When one impact of a neutral 35 eV Ar atom on monolayer of WSe2 (incident along the normal, on a line that passes 0.51 Å from Se at the top and 1.48 Å from W 1.7 Å below the top, slab at 0 K, at the moment of the greatest force on the projectile) is calculated with r2SCAN molecular dynamics (remark: one trajectory, not a mean), the force acting on the projectile is 63.0 eV/Å, the d(projectile–nearest Se) is 1.50 Å, the depth of the impinging particle referenced to the topmost atom of the host (positive downwards) is -1.18 Å and the projectile kinetic energy is 6.49 eV.
When one impact of a neutral 50 eV Ar atom on amorphous SiO2 with 4.1 Si-CH3 per nm² (incident along the normal, on a line that passes 0.98 Å from H 1.2 Å above the top and 1.54 Å from H 1.4 Å above the top, slab at 0 K, at the moment of the greatest force on the projectile) is calculated with r2SCAN molecular dynamics (remark: one trajectory, not a mean; a learned potential made the glass), the force acting on the projectile is 13.7 eV/Å and the d(projectile–nearest Si) is 1.82 Å.
When one impact of a neutral 5 eV H atom on bare MgO(100) (incident along the normal, aimed at a point 0.1 Å from the highest Mg atom, on a line that passes 0.10 Å from Mg at the top and 0.09 Å from O 2.1 Å below the top, slab at 0 K, at the moment of the greatest force on the projectile) is calculated with r2SCAN molecular dynamics (remark: one trajectory, not a mean), the force acting on the projectile is 19.0 eV/Å, the d(projectile–nearest Mg) is 1.09 Å, the depth of the impinging particle referenced to the topmost atom of the host (positive downwards) is -1.02 Å and the projectile kinetic energy is 0.09 eV.